{"formula": "α-In2Se3-type monolayer GaInTe3 (Te-Ga-Te-In-Te, bottom to top)", "case": "initialized polar with the tetrahedrally coordinated metal underneath the octahedrally coordinated one, then relaxed", "xc": "DFT (PBEsol)", "remark": "not checked against measurements", "lattice constant a [Å]": 4.208, "thickness between the outermost atomic planes [Å]": 7.05, "z of the middle anion minus the mean metal z [Å]": 0.374, "2D electric polarization along the upward surface normal [pC/m]": -7.96, "electrostatic potential offset of the upper vacuum from the lower vacuum [V]": -0.899}
{"formula": "WSSe bilayer on the AbA BcB-to-AbA CaC sliding path, upper layer S-W-Se and lower layer Se-W-S (bottom to top)", "case": "εxx = εyy = -4%, atomic planes listed from the bottom, A/B/C for anions and a/b/c for cations", "xc": "optB86b-vdW", "remark": "not checked against measurements", "fixed lattice constant (a = (1 + ε)a_monolayer at the applied strain ε) [Å]": 3.102, "change in the electrostatic potential step (top vacuum minus bottom vacuum) [mV]": 112.6, "half the magnitude of the change in 2D out-of-plane polarization on switching [pC/m]": 0.498, "C11 component of the monolayer's 2D stiffness tensor [N/m]": 188.8, "C12 component of the monolayer's 2D stiffness tensor [N/m]": 34.9}
{"formula": "AgLaP2Se6 monolayer with the CuInP2S6 prototype structure", "case": "polarization down, relaxed from polar initial positions", "xc": "r2SCAN meta-GGA", "remark": "not checked against measurements", "lattice constant a [Å]": 6.744, "thickness between the outermost atomic planes [Å]": 3.53, "2D electric polarization along the upward surface normal [pC/m]": -1.48, "electrostatic potential offset of the upper vacuum from the lower vacuum [V]": -0.167}
{"formula": "WSe2, 6 layers, stacking sequence AbA/BcB/CaC/AbA/BcB/AbA", "case": "stacking written from the bottom layer up, anion sites capitalized", "xc": "optB86b-vdW", "remark": "not checked against measurements", "lattice parameter fixed to that of the isolated monolayer [Å]": 3.297, "electrostatic potential offset between vacuum plateaus (top minus bottom) [mV]": -151.7, "2D electric polarization along the upward surface normal [pC/m]": -1.343}
{"formula": "bilayer of HfSSe (S-Hf-Se from the bottom) on HfSSe (Se-Hf-S from the bottom) sliding from AcB CbA to AcB AcB stacking", "case": "stacking written from the bottom layer up, anion sites capitalized", "xc": "optB86b-vdW", "remark": "not checked against measurements", "lattice parameter fixed to that of the isolated monolayer [Å]": 3.669}
{"formula": "α-In2Se3-type monolayer AlInSe3 (Se-Al-Se-In-Se, bottom to top)", "case": "initialized polar with the tetrahedrally coordinated metal underneath the octahedrally coordinated one, then relaxed", "xc": "DFT (PBEsol)", "remark": "not checked against measurements; another form is lower than the polar one", "lattice constant a [Å]": 3.905, "thickness between the outermost atomic planes [Å]": 6.46, "z of the middle anion minus the mean metal z [Å]": 0.294, "2D electric polarization along the upward surface normal [pC/m]": -12.42, "electrostatic potential offset of the upper vacuum from the lower vacuum [V]": -1.403}
{"formula": "bilayer of GaSe-type GaInS2 (S-Ga-In-S from the bottom) on HfSe2 sliding from AbC AccA to AbC BaaB stacking", "case": "stacking listed bottom to top, anions in uppercase, layers strained to a common in-plane lattice constant", "xc": "DFT-LDA", "remark": "not checked against measurements", "lattice constant a [Å]": 3.667, "change in the electrostatic potential step (top vacuum minus bottom vacuum) [mV]": -108.6, "half the magnitude of the change in 2D out-of-plane polarization on switching [pC/m]": 0.481, "ΔE_slide out of AbC AccA stacking [meV per unit cell]": 24.34, "energy barrier per interface area for sliding out of AbC AccA stacking [meV/Å^2]": 2.090, "sliding energy barrier per cell from AbC BaaB stacking [meV per unit cell]": 6.86}
{"formula": "MoSSe bilayer on the AbA BcB-to-AbA CaC sliding path, upper layer Se-Mo-S and lower layer S-Mo-Se (bottom to top)", "case": "εxx = εyy = +4%, atomic planes listed from the bottom, A/B/C for anions and a/b/c for cations", "xc": "rev-vdW-DF2", "remark": "not checked against measurements", "fixed lattice constant (a = (1 + ε)a_monolayer at the applied strain ε) [Å]": 3.357, "change in the electrostatic potential step (top vacuum minus bottom vacuum) [mV]": 111.7, "half the magnitude of the change in 2D out-of-plane polarization on switching [pC/m]": 0.494, "C11 component of the monolayer's 2D stiffness tensor [N/m]": 93.6, "C12 component of the monolayer's 2D stiffness tensor [N/m]": 22.1}